{"formula": "amorphous Al2O3 with 7.2 F per nm²", "case": "surface Al atom (bonded to F and 3 O; 1.6 Å below the adsorbate-free surface's top heavy atom) beside intact adsorbed EtSH, coverage 0.90 per nm²", "xc": "PBEsol ΔSCF on r²SCAN+rVV10 geometries", "remark": "its lab check passed, but had no case like this; one small patch, and a learned potential made the glass; the surface is metastable, as it has a lower form; its calibration, in a metal, may not carry over; a bond of the surface opens", "core-level Al 2p3/2 binding energy (from the vacuum level of the adsorbate-free surface, calibrated to one measured line) [eV]": 80.83}